Calculated properties

crystal	symmetry	system	theory	remark	result
single H adatom on bare CoSi2(111), ending in a Si-Co-Si trilayer	-	-	r2SCAN+rVV10	this method missed its lab check on barriers	hopping diffusion barrier in the easiest direction 0.501 eV
otherwise clean GaSb(110) surface	-	reaction PH3(g) + Cl* → PH2* + HCl(g) (exchange with a surface group; the molecule's H atom bonds to the surface group's Cl atom, and the rest of the molecule stays on the surface) at a surface Ga atom, H adsorbed on a neighbouring Sb atom, 1.58 nm² slab cell	transition-state theory on RPBE//r2SCAN+rVV10	not checked against measurements; the products lie above the transition state; the saddle may be that of another motion	log10 of the rate of crossing the barrier in s⁻¹ (from the gas at 1 Torr, per free site, 400 °C) -2.8; log10 of the rate of crossing the barrier in s⁻¹ (from the gas at 1 Torr, per free site, 550 °C) -1.6; log10 of the rate of crossing the barrier in s⁻¹ (from the gas at 1 Torr, per free site, 700 °C) -0.8; log10 of the rate constant of crossing the barrier in s⁻¹ (from the adsorbed state, 400 °C) 5.9; log10 of the rate constant of crossing the barrier in s⁻¹ (from the adsorbed state, 550 °C) 7.3
O-vacancy defect in an a-Ga-Zn-O film composition of Ga:Zn = 5:1 (atomic)	-	EF = E_CBM, μ = ½E(O2)	HSE06 (relaxed in HSE06)	a learned potential made the glass; not checked against measurements	standard deviation over samples of the formation energy at the most stable site (charge +2) 0.20 eV
tausonite (SrTiO3)	-	Ag at the Ti position	DFT-HSE06	-	zero phonon line (electron capture at charge -1) 1.88 eV; relaxation energy (electron capture at charge -1) 1.08 eV; mean phonon energy (electron capture at charge -1) 86 meV; lower bound on the Huang Rhys factor (electron capture at charge -1) 12.5; classical barrier to nonradiative capture (electron capture at charge -1) 0.15 eV; emission peak if radiative (electron capture at charge -1) 0.80 eV
HfN	Fm-3m	He in an interstitial position, helium pressure of 1 bar, provided no compound is formed	DFT-r2SCAN	not checked against measurements	log10 of the solubility in He atoms per host atom (100 °C) -66.3; log10 of the solubility in He atoms per host atom (400 °C) -39.7; log10 of the solubility in He atoms per host atom (800 °C) -27.4
the reaction CHC* → C2* + H* on Al/Cu-terminated θ-CuAl2(101)	-	-	optB88-vdW//rev-vdW-DF2	not checked against measurements; the surface itself rearranges	reaction energy (each species adsorbed separately) 0.47 eV
amorphous mixed oxide of indium, gallium and zinc in the atomic proportions 1:3:2	-	O atom (bonded to 3 Ga; 3.14 Å from the defect) at an O vacancy (charge 0; the missing O was bonded to 2 Ga and 1 Zn; nearest metals Ga at 1.7 Å, Ga at 1.7 Å, Zn at 2.8 Å, Ga at 3.2 Å and Ga at 3.3 Å)	HSE06 on r2SCAN geometries	such values missed their lab check; a learned potential made the glass	quadrupole coupling C_Q of ¹⁷O 5.19 MHz
cubic diamond (C)	-	C interstitial neighboring Ge at a substitutional site, charge -1, spin 1/2, about Cs symmetry, nucleus: C with 3 C at 1.33 to 1.40 Å, part of the defect and with the most spin	DFT-HSE06	-	principal ¹³C hyperfine value (smallest in size) 0.51 MHz; principal ¹³C hyperfine value (middle in size) 1.28 MHz; principal ¹³C hyperfine value (largest in size) 236 MHz; core-polarization part of the isotropic ¹³C hyperfine coupling -92.3 MHz
Al3Hf	I4/mmm	Strukturbericht D0_22	DFT-r2SCAN	not checked against measurements	bulk ballistic conductance per area at 300 K (along [11-1]) 0.485 ×10¹⁵ S/m²
Pca2₁ Hf0.5Zr0.5O2:C (1.56% anion-site substitution, 1.56% of O sites vacant for charge compensation)	-	fully relaxed, single Hf16Zr16CO62 SQS	DFT-HSE06	not checked against measurements	mean optical permittivity 4.67
cubic BN	-	H in an interstitial position neighboring Si at the B position, 0 charge state, C_3v configuration	HSE06 at r2SCAN's lattice	-	bond length Si-H (at the defect) 1.415 Å
dissociation of Ru(CH3CH(CH2)CH3)Cl3* into RuCl3* and CH3CH(CH2)CH3* on Al/Ru-terminated RuAl(110)	-	-	rev-vdW-DF2	-	Ru-C distance in the transition state (breaking bond) 3.47 Å; magnitude of the transition state's imaginary frequency (rigid slab) 81 cm-1; net Bader charge on the adsorbate in the transition state -1.49 e; zero-point correction to the forward barrier -0.01 eV
the aqueous cleavage of the Si-Ge bond of SiH2(GeH3)-GeH3 (a cluster model of SiGe) by OH⁻	-	6 further explicit waters, etchant at 1 mol/L, an alternative to the lowest path found, direct path with no adduct	ωB97M-V/C-PCM//B3LYP-D4	this method missed its lab check; ωB97M-V's barriers for Ge and SiGe are far above those from measured etch rates	Gibbs energy barrier at 25 °C (largest rise from the reactants or any minimum reached first) 50.3 kJ/mol
aqueous oxidation of the Si-H bond of Si(OSiH3)2(SiH3)-H (a cluster model of silicon's native oxide) by H2O2 with F⁻	-	multi-step oxidation pathway, 3 extra explicit waters, 1 mol L⁻¹ pre-associated etchant	r2SCAN-D4/SMD//B3LYP-D4	this method missed its lab check; the change with temperature is unreliable	log10 of the Eyring rate per bond in s⁻¹ (80 °C, 1 mol/L of preassociated etchant) 4.9
the reaction Si2H6* → SiH3SiH2* + H* on Si-terminated TaSi2(10-12) precovered with 7.9 Br per nm²	-	1.53 nm² cell	rev-vdW-DF2	this method missed its lab check on clean surfaces' barriers; the layer has a lower arrangement that the search missed; the saddle has no imaginary mode on a rigid slab; the surface itself rearranges; the layer rearranges into a higher form than its reference, and a lower one may exist; may include a further rebuilding of the surface; DFT didn't follow the whole path; it binds differently on the clean surface; the clean surface's value is doubtful	energy of the transition state less that on the clean surface, both relative to the gas 1.97 eV
gaseous Pt(C2Me2)(CO)2	-	name: (2-butyne)dicarbonylplatinum	binary-encounter-Bethe (BEB) theory on G0W0 levels//ωB97X-D3(BJ)	not checked against measurements	electron-impact ionization rate coefficient (Maxwellian electrons, kT = 2 eV) 8.7e-16 m³/s; electron-impact ionization rate coefficient (Maxwellian electrons, kT = 3 eV) 6e-15 m³/s; electron-impact ionization rate coefficient (Maxwellian electrons, kT = 5 eV) 3.4e-14 m³/s; electron-impact ionization rate coefficient (Maxwellian electrons, kT = 10 eV) 1.7e-13 m³/s